harmonic transition-state theory on rev-vdW-DF2 run on dissociation of adsorbed Rh(CH2CHCH2)2 into adsorbed Rh(CH2CHCH2)(CH2CHCH) and H on Rh(100) (remark: this method missed its lab check on barriers) finished: log10 of the forward rate constant in s⁻¹ at 200 °C = 9.6, log10 of the forward rate constant in s⁻¹ at 300 °C = 10.3, log10 of the forward rate constant in s⁻¹ at 400 °C = 10.7, log10 of the backward rate constant in site⁻¹ s⁻¹ at 300 °C and unit coverages = 7.1
DD-PBE0 on HSE06 geometries run on wurtzite gallium nitride, substitutional Mn impurity at the Ga site next to a native N interstitial (Mn_Ga–N_i), charge 0, spin 5/2, about C1 symmetry, nucleus: Ga with 4 N at 1.91 to 1.98 Å, 3.36 Å from the atom with the most spin (remark: a state with opposed spins is lower; not HSE06's ground state; the isotropic part lacks core polarization) finished: ⁶⁹Ga isotropic hyperfine coupling = 30.9 MHz, Ga-69 dipolar hyperfine constant A_dip (A∥ = A_iso + 2A_dip) = 4.25 MHz
r²SCAN+rVV10//rev-vdW-DF2 run on adsorbed N2H4 on Mo(110) with preadsorbed C6H6 at 1.7 per nm², 1.75 nm² cell (remark: the same calculation in rev-vdW-DF2 missed its lab check on clean surfaces; the clean surface's cell may differ in width) finished: coverage-induced change in adsorption energy from the clean surface (positive if weaker) = 0.42 eV
rev-vdW-DF2 run on β-Si3N4(0001) with 6.0 NH2/nm² and 6.0 NH/nm², band of the N-H stretch of hydrogen-bonded NH2 bonded to Si (the higher in wavenumber of 2 such; one mode per cell) at the reacting site before the step N-Hf(NH2)(NMe2)2* + NH3 → N-Hf(NH2)2(NMe2)* + HNMe2 (earlier: Hf(NMe2)4 binds at N-H and loses NMe2 as HNMe2, then NH3 replaces the grafted group's NMe2 with NH2, releasing HNMe2), 1.5 nm² cell finished: average bond length for the stretching mode = 1.021 Å
DFT (PBEsol) run on α-cristobalite SiO2(101) with 4.9 single silanols per nm², band of the O-H stretch of hydrogen-bonded OH bonded to Si (one mode per cell) at the reacting site before the step Y-O-H* + HfCl4 → Y-O-HfCl3* + HCl (earlier: YCp3 binds at O-H and loses Cp as CpH, then H2O replaces the grafted group's Cp with OH, releasing CpH (twice)), 1.6 nm² cell (remark: one OH had gained or lost an atom beforehand, which the equation doesn't show) finished: average bond length for the stretching mode = 0.996 Å
DD-RSH-CAM run on Ga7AlAs8 (space group F-43m), Ba on Al's site, an ordered alloy (remark: this method missed its lab check on levels) finished: ZPL of the conduction-band-to-defect transition (initial charge state 0) = 0.91 eV, relaxation energy for electron capture in charge state 0 = 0.38 eV, mean phonon energy of the q → q − 1 electron-capture transition with q = 0 = 14 meV, lower limit of the Huang-Rhys parameter for electron capture at q = 0 = 27.2, classical ΔE_b for nonradiative electron capture at charge 0 = 0.18 eV, emission peak energy for radiative electron capture in charge state 0 = 0.53 eV
DFT (r2SCAN) run on cobalt aluminide (space group Pm-3m, cubic), in shear on (112) along [-1-11], other stresses relaxed finished: shear stress (true) at 21% applied shear strain = 13.6 GPa, shear stress (true) at 24.5% applied shear strain = 14.0 GPa, shear stress (true) at 28% applied shear strain = 14.1 GPa, shear stress (true) at 31.5% applied shear strain = 14.0 GPa, shear stress (true) at 35% applied shear strain = 13.5 GPa
r²SCAN+rVV10 run on bare m-HfO2(001) with adsorbed MoCl5, coverage 0.95 per nm², intact (remark: the surface is metastable, as it has a lower form) finished: distortion energy of the surface on adsorption = 2.33 eV, distortion energy of the adsorbate, E_dist,ads = 1.49 eV, adsorbate-slab interaction energy, excluding deformation energies = -7.66 eV, nonlocal vdW term of the adsorption energy = -0.79 eV, ΔZPE of adsorption = 0.04 eV, highest adsorbate harmonic frequency = 406 cm-1
r²SCAN+rVV10 run on freestanding (111)-oriented Hf0.5Zr0.5O2 thin film 6 cation layers thick, cut from the ferroelectric orthorhombic Pca2_1 phase, polar axis c, Hf and Zr in alternate planes, 1×2 cell, with 2 × (OH⁻ added on the positive face and H⁺ added on the negative face), doped with 1 Si for Hf per 91 Å² cell, dopants in the outermost cation layer at the polarization's positive face (remark: not checked against measurements; includes a lasting rearrangement of the host) finished: solution energy with α-cristobalite consumed and monoclinic HfO2 released = 0.649 eV per Si
ωB97M-V/C-PCM//B3LYP-D4 run on aqueous cleavage of the Si-N bond of SiCl(OH)2-NHSiH3 (a cluster model of nitride with leftover Cl) by HF2⁻ with NH4⁺, 3 further explicit waters, etchant at 1 mol/L, its parts already together, associative path (remark: this method missed its lab check) finished: Gibbs energy change ΔG for forming the prereaction complex from the separated reactants at 25 °C = 13.4 kJ mol⁻¹, Gibbs free energy of the first transition state (Si-F bond formation and H transfer) relative to the separated reactants at 25 °C = 37.8 kJ mol⁻¹, Gibbs free energy of the first intermediate (adduct) relative to the separated reactants at 25 °C = 4.0 kJ mol⁻¹, ΔG(separated reactants → TS2) at 25 °C with 2 H transfers in TS2 = 24.9 kJ mol⁻¹, relative free energy at 25 °C of the adduct formed as the second intermediate, with the sum of the isolated reactants set to zero = -7.8 kJ mol⁻¹, ΔG‡ for Si-N bond cleavage via TS3 measured from the separated reactants at 25 °C = 6.1 kJ mol⁻¹
r²SCAN+rVV10 run on hydroxylated bixbyite Y2O3(111) surface with a bridging OH density of 3.1 nm⁻², reaction O-H* + O-Y(C5H5)2* → (O)2Y(C5H5)* + CpH (later ligand exchange; following O-H* + YCp3 → O-Y(C5H5)2* + CpH; the grafted Y is bonded to one O and one OH of the surface), 1.94 nm² cell finished: R(H-C) in the transition-state geometry, new bond = 1.21 Å, R(O-H) in the transition-state geometry, bond broken = 1.61 Å, TS bond length r(Y–C), shortest of 5 bonds broken in the reaction = 2.87 Å, length of the longest of 5 scissile Y–C bonds in the TS geometry = 3.04 Å, lower bound on the TS imaginary frequency = 346 cm-1
binary-encounter-Bethe (BEB) theory on G0W0 levels//ωB97X-D3(BJ) run on gaseous TiF2Cl2, name: dichlorodifluorotitanium (remark: not checked against measurements) finished: σ_max (total electron-impact ionization) = 11.7 Å², electron energy at the ionization cross section maximum = 86 eV
r²SCAN+rVV10 with HSE06 band edges run on Al1 Ga1 Sb2 (space group P-4m2, tetragonal), substitutional W impurity at the Al site (W_Al), an ordered alloy, with the pure elements as reservoirs (remark: not checked against measurements) finished: formation energy (E_F = E_g/2) = 4.00 eV, favored charge state for the Fermi level at the gap center = 1 e
r²SCAN ΔSCF on r²SCAN+rVV10 geometries run on bixbyite In2O3 exposing an adsorbate-free (111) plane, C atom (bonded to H, 2 C and Hf; one of 5 alike) of intact adsorbed HfCp(NMe2)3, coverage 0.56 per nm² (remark: not checked against measurements; at best metastable, as a reacted form is lower) finished: BE(C 1s) − BE(C 1s of C bonded to H, 2 C and Hf in gaseous HfCp(NMe2)3) = 0.05 eV, initial-state part of the C 1s shift (relative to C bonded to H, 2 C and Hf in gaseous HfCp(NMe2)3) = 0.92 eV, final-state effect on the C 1s binding-energy shift with respect to C bonded to H, 2 C and Hf in gaseous cyclopentadienyltris(dimethylamido)hafnium = -0.87 eV
hybrid DFT (HSE06) run on near-interface V_O–N complex for SiO2 on polar-face 4H-SiC, 0.7 Å into the amorphous SiO2 from interface 2, the C face, (000-1), of 4H-SiC against SiO2 (remark: one site in one model) finished: net spin magnetic moment in charge state +1 = 0.00 μ_B, shortest bond length of the N atom, to C, charge state +1 = 1.316 Å, atomic charge of N in the intrinsic atomic orbital basis, charge state +1 = -0.55 e
DFT (r2SCAN) run on noncentrosymmetric orthorhombic Pca2₁ polymorph of Hf0.5Zr0.5O2, (011) film at +1% biaxial strain, one quasi-random Hf16Zr16O64 cell, uniform polarization reversal with the polar and spacer layers swapping roles (remark: not checked against measurements) finished: ferroelectric switching energy barrier = 63.0 meV per formula unit, switched charge density along c divided by two (P_s) = 49.1 μC cm⁻²